First-principles data

## C2H6 adsorbate on the (0001) surface of α-quartz SiO2 with a geminal silanol coverage of 9.7 per nm², intact molecule, surface coverage 0.70 nm^-2
r²SCAN+rVV10 results
nearest nonbonded approach of adsorbate H to surface O: 2.60 Å
largest change in C-H bond length on adsorption: 0.002 Å
largest change in d(C–C) from the free to the adsorbed molecule: 0.000 Å